## monoclinic ordered Al0.5In0.5As0.25Sb0.75 [C2]
DFT-r2SCAN results
ΔH_f: -0.3 eV per atom

## tetragonal Ga2PN [P-4m2]
DFT-r2SCAN results
remark: without LO-TO splitting
highest Γ-point phonon frequency: 507 cm-1